Simulation summary

Task: estimate the PBEsol on rescaled r2SCAN geometries result for oxygen trapped by the ruthenium vacancy in Al$_{3}$Ru$_{2}$ [I4/mmm] (remark: not checked against measurements).
Answer: log₁₀ c$_{v}$ for 50% O trapping at 100 °C (c$_{v}$ in vacancies per host atom) -34.5, log₁₀ c$_{v}$ for 50% O trapping at 400 °C (c$_{v}$ in vacancies per host atom) -19.1 and log₁₀ c$_{v}$ for 50% O trapping at 800 °C (c$_{v}$ in vacancies per host atom) -12.1

Q: What does RPBE give for AlN [P63mc] (wurtzite structure, under a constant hydrostatic tension of 2 GPa, in tension along [2-1-10], other stresses relaxed, stress and strain counted from the hydrostatic state) (remark: not checked against measurements)?
A: The tensile σ$_{ideal}$ (first true-stress peak) is 35.2 GPa and the engineering strain at the peak of the tensile stress–strain curve is 20 %.

Task: estimate the PBE0-D3(BJ) result for gaseous WCl(NMe2)5.
Answer: dipole moment μ 4.46 D, energy of the highest-lying occupied molecular orbital -5.63 eV, calculated HOMO–LUMO gap 4.06 eV, zero-point correction 1086.9 kJ/mol, standard molar entropy at 298 K 691 J/(mol K) and calculated harmonic wavenumber of the strongest IR absorption band 994 cm^-1

Q: What does harmonic transition-state theory on r2SCAN+rVV10//rev-vdW-DF2 give for the CH$_{3}$CH(CH$_{3}$)NCHCHO + O → CH$_{3}$CH(CH$_{3}$)NCHCO + OH reaction with all species adsorbed on Ni(111) (remark: the same calculation in rev-vdW-DF2 missed its lab check on barriers)?
A: The log₁₀(k$_{1}$/s⁻¹), forward step, per site with θ = 1 for each adsorbed reactant, T = 200 °C is 2.4, the log₁₀(k$_{1}$/s⁻¹), forward step, per site with θ = 1 for each adsorbed reactant, T = 300 °C is 4.3, the log₁₀(k$_{1}$/s⁻¹), forward step, per site with θ = 1 for each adsorbed reactant, T = 400 °C is 5.6 and the log10 of the site-normalized backward rate constant in s⁻¹ at unit coverages, 300 °C is 3.1.

Q: What does HSE06 on r2SCAN geometries give for an O atom (bonded to 2 In and 1 Ga; 3.78 Å from the defect) at interstitial H (charge -1; as H on metal; nearest metals Ga at 1.7 Å, Zn at 1.8 Å, Ga at 2.5 Å, In at 2.9 Å and In at 3.2 Å) in amorphous InGaZnO4 (cooled at 3 K/ps) (remark: such values missed their lab check; a learned potential made the glass; usually not the lowest form at this charge)?
A: The ¹⁷O C_Q is 5.60 MHz.

Q: What does transition-state theory on optB88-vdW//r2SCAN+rVV10 give for the reaction Mo(PhEt)2 → C16H19Mo* + H* (by C-H scission; Mo(PhEt)2 = bis(ethylbenzene)molybdenum) at a full inhibitor layer of trimethoxy(propyl)silane (bound by Si(nPr)(OMe)3 → SiC5H13O2* + CH2O* + ½ H2; 2.0 per nm²), less one molecule per cell, on bare W(110) (1.48 nm² cell, gas at 10 Pa) (remark: not checked against measurements; from a constrained structure, not a true saddle; the reference layer relaxed to a lower form; with estimated vibrations)?
A: The log10 of the site-normalized net reaction rate in s⁻¹ at 150 °C, with competing channels neglected is 4.2, the log10 of the site-normalized net reaction rate in s⁻¹ at 250 °C, with competing channels neglected is 4.1 and the log10 of the site-normalized net reaction rate in s⁻¹ at 350 °C, with competing channels neglected is 4.1.

Task: estimate the HISS result for the point defect $\mathrm{Hg_{Si}}$ in α-quartz silicon(IV) oxide (N↑ − N↓ equivalent to 0 μB at q = 0 and 1 μB at q = -1, higher-lying local minimum at q = 0) (remark: a lower electronic state was found; one vibration describes it poorly; such values missed their lab check).
Answer: Huang–Rhys factor S for relaxation in charge state 0 from the geometry of charge state -1 73, effective phonon energy at charge 0, 0/-1 configuration coordinate 14 meV, Huang–Rhys factor S for relaxation in charge state -1 from the geometry of charge state 0 97, effective phonon energy at charge -1, 0/-1 configuration coordinate 14 meV, emission FWHM at 0 K for electron capture in charge state 0 0.50 eV and emission FWHM at 0 K for hole capture in charge state -1 0.50 eV

Q: What does r2SCAN+rVV10 give for F/Ru(0001) with 11.9 F atoms nm⁻² adsorbed on the originally clean surface (lateral cell area of 0.76 nm²)?
A: The ⟨q$_{Bader}$⟩ before modification, surface Ru sites taking up 2 added F is -0.06 e, the avg. Bader partial charge, surface Ru carrying 2 added F, after modification is 0.42 e, the mean Ru–Ru back-bond length before modification, for back bonds that stay intact, surface Ru bonded to 2 of the added F is 2.656 Å and the post-modification average Ru–Ru back-bond distance (unbroken bonds) at surface Ru sites with 2 added F is 2.654 Å.

Q: What does PBE0-D3(BJ)/SMD//B3LYP-D4 give for the aqueous Ge–O bond-breaking reaction between H2O and Ge(OH)$_{3}$-OSi(OH)$_{3}$ (a molecular model of the oxide of SiGe) (model with 3 extra explicit waters, reacting associatively in pure water) (remark: this method missed its lab check)?
A: The effective activation Gibbs energy at 25 °C (maximum rise above the lowest preceding minimum, reactants included) is 45.2 kJ/mol and the log10 of the per-bond transition state theory rate in s⁻¹ at 25 °C in pure H2O is 4.9.

Task: estimate the r2SCAN+rVV10 result for a top Ga atom (originally bonded to 3 N and 2 Cl) carrying 1 CH3 (the surface has 1 Cl fewer) on GaN(0001), with three Cl for every four top Ga atoms (1.05 nm² cell) (remark: the polar slab has an unscreened field).
Answer: atomic charge of Ga from Bader analysis 1.52 e, sum of the Bader charges of the ligands -0.36 e, displacement of the Ga atom toward the vacuum 0.12 Å, minimum Ga-surface bond length 1.98 Å and CN of Ga to the surface (remaining bonds, excluding ligands) 3

Q: What does r2SCAN-D4//ωB97X-D3(BJ) give for gaseous Ga(Me-amd) (name: (N,N'-dimethylacetamidinato)gallium) (remark: not checked against measurements; the ion is at best metastable)?
A: The VDE of the anion after isomerisation is 0.41 eV.

Q: What does DFT-r2SCAN give for one added water molecule (whole or as two hydroxyls) in amorphous In-Zn oxide (In:Zn = 1:3) (charge 0, as two hydroxyls, with O bonded to Zn at 2.05 Å, Zn at 2.10 Å, In at 2.15 Å, and O bonded to Zn at 2.04 Å, Zn at 2.08 Å, Zn at 2.10 Å) (remark: a learned potential made the glass)?
A: The highest local vibrational mode frequency of the defect (harmonic, frozen host) is 3505 cm^-1 and the mean q$_{Bader}$ of that O is -1.29 e.